{"formula": "orthorhombic Ba5Zn4Cd2", "sg": "Amm2", "xc": "HSEsol+SOC", "remark": "doubtful: it includes the strain energy of another functional's geometry", "ΔH_mix relative to Ba5Zn6 (P-6m2) and Ba5Cd6 (P-6m2) [meV atom⁻¹]": -6.446}